First-principles data

5-atom Ta cluster on the bare TaC(100) surface, most favorable adsorption geometry found, cluster unreacted with the surface / r2SCAN+rVV10 (remark: this method missed its lab check) / E_b = [n E_adatom/slab − E_cluster/slab − (n − 1) E_slab]/n: 1.67 eV / reaction energy for cluster(N) → cluster(N−1) + isolated adatom, all adsorbed: 1.43 eV / energy per atom relative to the bulk metal: 1.40 eV / per-atom atomization energy of the supported cluster, to free atoms and the bare surface: 6.90 eV
non-crystalline Ga₂O₃, Ga atom (neighbours O at 1.81, 1.85, 1.87 and 1.96 Å; nearest metal Ga at 2.80 Å; 4.53 Å from the defect) at an O vacancy (charge +1; the missing O was bonded to 3 Ga; nearest metals Ga at 1.7 Å, Ga at 2.3 Å, Ga at 3.1 Å, Ga at 3.3 Å and Ga at 3.6 Å) / DFT-r2SCAN (remark: not checked against measurements; a learned potential made the glass; this method's Ga and In couplings were 30 to 70% too small in two measured radicals; the isotropic part lacks core polarization; this form is never the stable one in HSE06) / a_iso for ⁶⁹Ga: 37.4 MHz / smallest-magnitude principal value of the ⁶⁹Ga hyperfine tensor: 33.9 MHz / ⁶⁹Ga hyperfine principal value (intermediate in magnitude): 34.2 MHz / largest-magnitude principal value of the ⁶⁹Ga hyperfine tensor: 44.2 MHz
Si(100)-(2×1), with one NH2 and one H on each dimer, and every NH2 on the same side of the row, band of the symmetric N-H stretch of NH2 bonded to Si (the lower in wavenumber of 2 such; one mode per cell) at the reacting site after the step N-H* + MoO2Cl2 → N-MoO2Cl* + HCl, 1.2 nm² cell / DFT-PBEsol (remark: the product may have lower forms) / average length of the stretching bonds: 1.026 Å
electron-attachment-induced cleavage of vapor-phase TeCl(SH) into neutral Te(SH) and the atomic chlorine anion / r2SCAN-D4//ωB97X-D3(BJ) (remark: not checked against measurements) / thermochemical threshold at 0 K: -0.98 eV
Cl abstraction from adsorbed SiCl₃OC(CH₃)(CHC(CH₃)(O)), giving SiCl₂OC(CH₃)(CHC(CH₃)(O))* + Cl*, on Si-terminated CoSi₂(111) / harmonic transition-state theory on r2SCAN+rVV10//rev-vdW-DF2 (remark: the same calculation in rev-vdW-DF2 missed its lab check on barriers) / log10 of the reverse rate constant in s⁻¹ at 300 °C, per site at unit coverages: -6.6 / log10 of the reactive sticking probability at 300 °C: -3.7
Mn substituting for Al at the (211) twin boundary in θ-CuAl2, boundary loaded with 2.71 solute atoms per nm² / PBEsol + Landauer transport (remark: the same calculation in r2SCAN missed its lab check on pure metals' clean boundaries; may include another fault beside the boundary; what a magnetic solute adds depends strongly on the functional; may not be converged) / AR_↑: 2.38 fΩ m² / spin-down specific resistance: 2.05 fΩ m²
P substituting for one Mo atom at a depth of 4.4 Å in Mo(110) / rev-vdW-DF2 (remark: this method missed its lab check on pure metals) / ΔE_sub (P from PH₃(g) − 3/2 H₂(g), Mo to Mo(s)): -0.28 eV
Hf₀.₅Zr₀.₅O₂ in the antipolar Pbca structure with a cation-site Ti doping level of 6.25%, +3% biaxial strain relative to the polar phase's (001) plane, lowest-energy orientation for this phase, one Hf₁₅Zr₁₅Ti₂O₆₄ SQS cell / HSE06 on r2SCAN+rVV10 geometries (remark: not checked against measurements) / highest occupied state relative to that of the polar Pca2_1 film (anion alignment): -0.01 eV / CBM relative to the polar Pca21 film's CBM, anion-aligned: -0.28 eV
non-crystalline InGaZnO₄, O atom (bonded to 2 Ga and 1 Zn at 1.85 to 1.93 Å), quenched structure 4, no defects / HSE06 on r2SCAN geometries (remark: such values missed their lab check; a learned potential made the glass) / electric quadrupole coupling constant C_Q of the O-17 nucleus: 3.28 MHz
InP(001) 2×2 surface under H coverage, reaction CH3(g) + H* → CH4(g) (abstraction by a radical) at a surface P atom, each dimer carrying one hydrogen atom, supercell area 1.39 nm² / RPBE//r2SCAN+rVV10 (remark: not checked against measurements) / reactant adsorption energy (negative if bound): 0.02 eV / energy of the separated products relative to the separated reactants: -1.49 eV / reaction energy excluding product desorption (separated reactants to adsorbed products): -1.36 eV / energy cost of desorbing the gaseous product from the surface: -0.13 eV
bare β-Si3N4(0001), surface N atom (bonded to N and Si; 0.6 Å above the adsorbate-free surface's top heavy atom) beside reacted O3 (split into O (on Si) and O2 (on N and Si)), coverage 0.67 per nm² / r2SCAN ΔSCF on r2SCAN+rVV10 geometries (remark: its lab check passed, but had no case like this; the surface is metastable, as it has a lower form; other products may be lower; less sure, as electrons probably drifted into a level that the hole pulls down) / N 1s binding energy (referenced to the vacuum level of the adsorbate-free surface, calibrated to one measured line): 403.57 eV / N 1s BE shift from the substrate signal: 0.94 eV / relaxation contribution to the N 1s chemical shift with respect to the substrate peak: -1.25 eV
gas-phase reaction Zr(MeCp)2Me(OMe) + HF → Zr(MeCp)2F(OMe) + CH4 / CCSD(T)//PBE0-D3(BJ) (remark: not checked against measurements; the reactants first form a complex; the barrier from the reactants' complex may be much higher) / one-step enthalpic barrier at 298 K, measured from the isolated reactants: 7.0 kJ mol⁻¹
amorphous TiO₂ film surface with an areal OH density of 4.1/nm², reaction O-H* + Hf(NMe2)4 → O-Hf(NMe2)3* + HNMe2 (Hf(NMe2)4 = tetrakis(dimethylamido)hafnium) at a full inhibitor layer of butanethiol (bound by BuSH + OH* → C4H9S* + H2O; 2.7 per nm²), less one molecule per cell,, 10 Pa gas pressure, 1.46 nm² cell / transition-state theory on rev-vdW-DF2//r2SCAN+rVV10 (remark: not checked against measurements; from a constrained structure, not a true saddle; one patch of a glass that a learned potential made; the true top may be higher; with estimated vibrations) / log10(r_net / s⁻¹) per site at 150 °C, competing reactions neglected: 4.1 / log10(r_net / s⁻¹) per site at 250 °C, competing reactions neglected: 4.1 / log10(r_net / s⁻¹) per site at 350 °C, competing reactions neglected: 3.7
decomposition of Al(N(CH₃)₂)2* to Al(N(CH₃)₂)* and N(CH₃)₂* on the Al/Rh-terminated (110) surface of RhAl / r2SCAN+rVV10//rev-vdW-DF2 (remark: the same calculation in rev-vdW-DF2 missed its lab check) / activation energy (E_a) relative to the adsorbed reactant state: 0.70 eV
gaseous Sc(SiH3)Cl2, name: dichloro(silyl)scandium / ωB97M-V//ωB97X-D3(BJ) / Sc-centred 3d character of the orbital holding the additional electron in the structurally relaxed anion: 62 % / Sc-centred 4s character of the orbital holding the additional electron in the structurally relaxed anion: 20 % / fraction of the relaxed anion's excess-electron orbital outside the occupied free-atom shells: 18 % / root-mean-square orbital radius r_rms of the excess electron (relaxed anion): 1.5 Å
bare Cu(111), reaction HfCp(NMe2)3 → Hf(C5H5)(NMe2)2* + NMe2* (HfCp(NMe2)3 = (cyclopentadienyl)tris(dimethylamido)hafnium) at a full inhibitor layer of methanesulfonic acid (bound by MeSO3H → CH3SO3* + ½ H2; 5.4 per nm²), 1.48 nm² cell / r2SCAN+rVV10 (remark: not checked against measurements; a surface atom is drawn up, over an unknown barrier; includes a rearrangement of the surface; the inhibitors move aside, over an unknown barrier; the reference layer relaxed to a lower form) / reaction energy from the separated reactants to the adsorbed products: 0.58 eV
dried a-SiO₂ with strained, exposed Si sites and 1.4 free OH/nm², (dimethylamino)trimethylsilane adsorbed, 1.45 nm² surface unit cell / transition-state theory on rev-vdW-DF2//r2SCAN+rVV10 (remark: not checked against measurements; one patch of a glass that a learned potential made; the slab has a lower form) / Arrhenius activation energy for molecular desorption (250 °C): 1.55 eV / lg(k_des/s⁻¹), molecular desorption, T = 150 °C: 1.4 / lg(k_des/s⁻¹), molecular desorption, T = 250 °C: 5.0 / lg(k_des/s⁻¹), molecular desorption, T = 350 °C: 7.3 / lg(k_des/s⁻¹), molecular desorption, T = 450 °C: 9.0
clean RuAl(110) surface, surface Ru atom (bonded to H, 6 Al and 4 Ru; 0.1 Å above the adsorbate-free surface's top heavy atom) beside intact adsorbed Pt(MeCp)Me3, θ = 1.00 nm⁻² / r2SCAN on r2SCAN+rVV10 geometries (remark: partly dissociated, with a bond stretched by over 18%; at best metastable, as a reacted form is lower) / ground-state q_Bader(Ru): -1.73 e / final-state Bader charge of Ru, including the core-hole charge: -1.55 e
an isolated pair of neutral Sc and Hg atoms, lowest electronic state found, relative to the separate atoms / scalar-relativistic ωB97M-V (remark: not checked against measurements) / E_int at R = 2.2 Å: 2.255 eV / E_int at R = 2.4 Å: 1.079 eV / E_int at R = 2.6 Å: 0.471 eV / E_int at R = 2.8 Å: 0.163 eV
hydroxylated monoclinic ZrO2(-111), with 4.5 bridging OH per nm², surface Zr atom (bonded to 6 O, and to O of the adsorbate; 1.5 Å below the adsorbate-free surface's top heavy atom) beside the adsorbed product of the step (O)2Zr(C5H5)(NMe2)* + H2O → (O)2Zr(C5H5)(OH)* + HNMe2 (earlier: ZrCp(NMe2)3 binds at O-H and loses NMe2 as HNMe2, then the grafted group loses NMe2 as HNMe2 to another O-H), coverage 0.75 per nm² / PBEsol ΔSCF on r2SCAN+rVV10 geometries (remark: its lab check passed, but had no case like this; its calibration, in a metal, may not carry over; the product may have lower forms; less sure for a transition metal in a compound) / Zr 3d5/2 binding energy (referenced to the vacuum level of the adsorbate-free surface, calibrated to one measured line): 185.82 eV
CNH₂ on the Co/Si-terminated (100) surface of CoSi / rev-vdW-DF2 / net charge of the adsorbed species by Bader analysis: -0.64 e / work-function difference between the surface with and without the adsorbate, one adsorbate per 1.17 nm²: -0.78 eV / maximum harmonic vibrational wavenumber of the adsorbate: 3474 1/cm
reaction AlH2(acac)* → AlH(acac)* + H* on Al/Co-terminated CoAl(110), acac: acetylacetonate / optB88-vdW//rev-vdW-DF2 (remark: this method puts whole depositions too far uphill) / ΔE_rxn (species adsorbed separately): -0.07 eV
ferroelectric orthorhombic (Pca2_1) Hf₀.₅Zr₀.₅O₂ (001) film sandwiched between short-circuited NiO₂-terminated LaNiO₃(001) electrodes, 8 cation planes thick, ordered alloy, cubic perovskite LaNiO3 strained to fit the film, abrupt single-domain model, polarization counted from cubic fluorite / RPBE on r2SCAN+rVV10 geometries (remark: the same calculation in HSE06 missed its lab check; the electrode is strained by up to 6.2%; an electrode reconstructed; a band edge is near the Fermi level in r2SCAN+rVV10, so carriers may spill into the film) / conduction-band offset from the electrode Fermi level (P away from the interface): 4.10 eV / electron barrier Φ_e at the interface with positive bound polarization charge: 3.83 eV / p-type Schottky barrier with polarisation pointing away from the interface: 0.05 eV / hole Schottky barrier height with polarization pointing toward the interface: 0.32 eV
bulk GaF3 (space group R-3c), etch reaction GaF3(s) + 2 HNMe2(g) → GaF(NMe2)2(g) + 2 HF(g) / HSE06-D3(BJ)//r2SCAN+rVV10 (remark: only r2SCAN+rVV10 has a lab check's verdict) / ΔE_rxn per atom removed (overall reaction): 3.20 eV